{"compound": "Os monovacancy on the Al termination of CsCl-type OsAl(100)", "system": "most stable bulk-truncated termination", "method": "r2SCAN", "remark": "not checked against measurements; uses lower magnetic states in which it wasn't relaxed", "effective formation energy for the stoichiometric composition of the bulk at 300 °C, relative to that bulk [eV]": 1.08}
{"compound": "the Si adatom on Si-terminated CuAl2-type Ta2Si(211)", "system": "ideal cut", "method": "PBEsol", "remark": "not checked against measurements; another, rearranged cut of this plane is lower; this ideal face wouldn't be stable in equilibrium", "effective formation energy for the stoichiometric composition of the bulk at 300 °C, relative to that bulk [eV]": -0.25}
{"compound": "the Zr vacancy on Si/Zr-terminated CuAl2-type Zr2Si(211)", "system": "ideal cut, lowest-energy termination", "method": "RPBE", "remark": "not checked against measurements; its lowest form is Si vacancy plus Si on Zr's site; uses lower magnetic states in which it wasn't relaxed; this ideal face wouldn't be stable in equilibrium", "effective formation energy for the stoichiometric composition of the bulk at 300 °C, relative to that bulk [eV]": 0.33}
{"compound": "orthorhombic IrSi", "space_group": "Pnma", "system": "Ir vacancy (V_{Ir})", "method": "PBEsol", "remark": "the same calculation in r2SCAN missed its lab check on diffusion in compounds; the perfect crystal would probably distort at 0 K; the crystal distorts easily, so it may depend on the cell; may not be converged with the cell's size", "E_f,eff (300 °C, stoichiometric composition) [eV]": 1.90}
{"compound": "Al adatom on the CrB-type ZrAl(001) surface with mixed Al/Zr termination", "system": "ideal truncation of the bulk crystal", "method": "r2SCAN", "remark": "not checked against measurements; may include the magnetism of the slab's underside; uses lower magnetic states in which it wasn't relaxed; this ideal face wouldn't be stable in equilibrium", "effective formation energy for the stoichiometric composition of the bulk at 300 °C, relative to that bulk [eV]": -0.24}
{"compound": "Al vacancy on Al/Sc-terminated C15 Al2Sc(110)", "system": "most stable bulk-truncated termination", "method": "RPBE", "remark": "not checked against measurements; its lowest form is Al vacancy plus Al on Sc's site plus Sc on Al's site; uses lower magnetic states in which it wasn't relaxed; this ideal face wouldn't be stable in equilibrium", "effective formation energy for the stoichiometric composition of the bulk at 300 °C, relative to that bulk [eV]": 0.86}
{"compound": "cubic Mo3Si", "space_group": "Pm-3n", "system": "V_MoV_Si", "method": "r2SCAN", "remark": "this method missed its lab check on diffusion in compounds", "E_f,eff (300 °C, stoichiometric composition) [eV]": 5.19}
{"compound": "silicon adatom on the calcium/silicon-terminated (10-11) face of CaSi2 (R-3m)", "system": "most stable bulk-truncated termination", "method": "RPBE", "remark": "not checked against measurements; uses lower magnetic states in which it wasn't relaxed; this ideal face wouldn't be stable in equilibrium", "effective formation energy for the stoichiometric composition of the bulk at 300 °C, relative to that bulk [eV]": -0.45}
{"compound": "Si(ads) on the FeB-type HfSi(001) surface (Hf/Si termination)", "system": "most stable bulk-truncated termination", "method": "PBEsol", "remark": "not checked against measurements; this ideal face wouldn't be stable in equilibrium", "effective formation energy for the stoichiometric composition of the bulk at 300 °C, relative to that bulk [eV]": -0.44}
{"compound": "ScSi", "space_group": "Cmcm", "system": "Si on Sc's site paired with one Sc vacancy", "method": "PBEsol", "remark": "the same calculation in r2SCAN missed its lab check on diffusion in compounds; its lowest form is 2 × Sc vacancy plus Si interstitial", "E_f,eff (300 °C, stoichiometric composition) [eV]": 4.68}
{"compound": "the Sc vacancy on Al-terminated L12 Al3Sc(210)", "system": "ideal cut, lowest-energy termination", "method": "PBEsol", "remark": "not checked against measurements; its lowest form is Al vacancy plus Sc vacancy plus Al adatom; a lower form of the defect may exist; this ideal face wouldn't be stable in equilibrium", "effective formation energy for the stoichiometric composition of the bulk at 300 °C, relative to that bulk [eV]": 0.64}
{"compound": "isolated Al adatom on C2/m-phase CuAl(100) with Al/Cu termination", "system": "ideally truncated crystal, lowest-energy surface termination, cell angle beta of 125 degrees", "method": "PBEsol", "remark": "not checked against measurements; this ideal face wouldn't be stable in equilibrium", "effective formation energy for the stoichiometric composition of the bulk at 300 °C, relative to that bulk [eV]": 0.32}
{"compound": "cubic Al2Lu", "space_group": "Fd-3m", "system": "substitutional Lu on the Al sublattice paired with a single Al vacancy", "method": "RPBE", "remark": "the same calculation in r2SCAN missed its lab check on diffusion in compounds", "E_f,eff (300 °C, stoichiometric composition) [eV]": 2.62}
{"compound": "orthorhombic Rh2Si", "space_group": "Pnma", "system": "V_RhV_Si", "method": "RPBE", "remark": "the same calculation in r2SCAN missed its lab check on diffusion in compounds", "E_f,eff (300 °C, stoichiometric composition) [eV]": 2.52}
{"compound": "the Rh vacancy on Si-terminated B20 RhSi(111)", "system": "ideal cut, lowest-energy termination", "method": "r2SCAN", "remark": "not checked against measurements; this ideal face wouldn't be stable in equilibrium", "effective formation energy for the stoichiometric composition of the bulk at 300 °C, relative to that bulk [eV]": 1.73}
{"compound": "hexagonal Pd2Si", "space_group": "P-62m", "system": "substitutional Si on the Pd sublattice paired with a single Pd vacancy", "method": "RPBE", "remark": "the same calculation in r2SCAN missed its lab check on diffusion in compounds; its lowest form is 2 × Pd vacancy plus Si interstitial; may not be converged with the cell's size; may depend on the cell's size; the crystal distorts easily, so it may depend on the cell", "E_f,eff (300 °C, stoichiometric composition) [eV]": 2.12}
{"compound": "cubic RhAl", "space_group": "Pm-3m", "system": "substitutional Al on the Rh sublattice paired with a single Rh vacancy", "method": "r2SCAN", "remark": "this method missed its lab check on diffusion in compounds", "E_f,eff (300 °C, stoichiometric composition) [eV]": 3.71}
{"compound": "Ti adatom on Al-terminated L10 TiAl(111)", "system": "most stable bulk-truncated termination", "method": "RPBE", "remark": "not checked against measurements; may include the magnetism of the slab's underside; uses lower magnetic states in which it wasn't relaxed; this ideal face wouldn't be stable in equilibrium", "effective formation energy for the stoichiometric composition of the bulk at 300 °C, relative to that bulk [eV]": -0.10}
{"compound": "Ni5Al3", "space_group": "Cmmm", "system": "Ni vacancy, with the a axis shorter than b", "method": "r2SCAN", "remark": "this method missed its lab check on diffusion in compounds", "E_f,eff (300 °C, stoichiometric composition) [eV]": 1.07}
{"compound": "Al adatom on Al/Ni-terminated D513 Ni2Al3(11-20)", "system": "ideal truncation of the bulk crystal", "method": "RPBE", "remark": "not checked against measurements; its lowest form is Al on Ni's site plus Ni adatom; this ideal face wouldn't be stable in equilibrium", "effective formation energy for the stoichiometric composition of the bulk at 300 °C, relative to that bulk [eV]": -0.36}
{"compound": "orthorhombic TiSi2", "space_group": "Fddd", "system": "Ti vacancy (V_{Ti}), axes labelled so that c > b > a", "method": "r2SCAN", "remark": "this method missed its lab check on diffusion in compounds", "E_f,eff (300 °C, stoichiometric composition) [eV]": 2.61}
{"compound": "the Zr adatom on Al/Zr-terminated P6/mmm Zr4Al3(10-11)", "system": "top atoms shifted to the lowest form found in the cut's own cell", "method": "RPBE", "remark": "not checked against measurements; its lowest form is Zr on Al's site plus Al adatom; uses lower magnetic states in which it wasn't relaxed", "effective formation energy for the stoichiometric composition of the bulk at 300 °C, relative to that bulk [eV]": 0.94}
{"compound": "Al vacancy on Li-terminated L12 Al3Li(100)", "system": "surface atoms displaced to the lowest-energy structure found in the as-cut cell", "method": "PBEsol", "remark": "not checked against measurements; this form of the face wouldn't be stable in equilibrium", "effective formation energy for the stoichiometric composition of the bulk at 300 °C, relative to that bulk [eV]": -0.07}
{"compound": "orthorhombic CaSi", "space_group": "Cmcm", "system": "substitutional Ca on the Si sublattice paired with a single Si vacancy", "method": "RPBE", "remark": "the same calculation in r2SCAN missed its lab check on diffusion in compounds; uses lower magnetic states in which it wasn't relaxed", "E_f,eff (300 °C, stoichiometric composition) [eV]": 3.38}
{"compound": "single molybdenum atom adsorbed on the Al-terminated (001) facet of C2/m-structured Al8Mo3", "system": "ideally truncated crystal, lowest-energy surface termination, cell angle beta of 101 degrees", "method": "PBEsol", "remark": "not checked against measurements; uses lower magnetic states in which it wasn't relaxed", "effective formation energy for the stoichiometric composition of the bulk at 300 °C, relative to that bulk [eV]": 0.95}
{"compound": "HfSi2", "space_group": "Cmcm", "system": "Si vacancy", "method": "r2SCAN", "remark": "this method missed its lab check on diffusion in compounds", "E_f,eff (300 °C, stoichiometric composition) [eV]": 0.63}
{"compound": "PtAl", "space_group": "P213", "system": "Al on Pt's site paired with one Pt vacancy", "method": "RPBE", "remark": "the same calculation in r2SCAN missed its lab check on diffusion in compounds", "E_f,eff (300 °C, stoichiometric composition) [eV]": 3.48}
{"compound": "the Ti vacancy on Si/Ti-terminated FeB-type TiSi(110)", "system": "ideal cut", "method": "PBEsol", "remark": "not checked against measurements; uses lower magnetic states in which it wasn't relaxed; another, rearranged cut of this plane is lower; this ideal face wouldn't be stable in equilibrium", "effective formation energy for the stoichiometric composition of the bulk at 300 °C, relative to that bulk [eV]": 0.37}
{"compound": "surface V_Si on Ti5Si3(10-11) (Mn5Si3 prototype, Si/Ti termination)", "system": "most stable bulk-truncated termination", "method": "RPBE", "remark": "not checked against measurements; uses lower magnetic states in which it wasn't relaxed", "effective formation energy for the stoichiometric composition of the bulk at 300 °C, relative to that bulk [eV]": 0.33}
{"compound": "Cu vacancy on Al-terminated θ-CuAl2(001)", "system": "most stable bulk-truncated termination", "method": "RPBE", "remark": "not checked against measurements; its lowest form is Al vacancy plus Al on Cu's site", "effective formation energy for the stoichiometric composition of the bulk at 300 °C, relative to that bulk [eV]": 0.74}
{"compound": "cubic Al2Ca", "space_group": "Fd-3m", "system": "Ca self-interstitial (Ca_{i})", "method": "PBEsol", "remark": "not checked against measurements; its lowest form is Ca on Al's site plus Al interstitial", "E_f,eff (300 °C, stoichiometric composition) [eV]": 3.94, "complex binding energy (energy cost of separating the pair) for Ca on Al's site and Al interstitial [eV]": 0.68}
{"compound": "RuAl", "space_group": "Pm-3m", "system": "interstitial Ru", "method": "r2SCAN", "remark": "not checked against measurements; uses lower magnetic states in which it wasn't relaxed", "E_f,eff (300 °C, stoichiometric composition) [eV]": 5.21}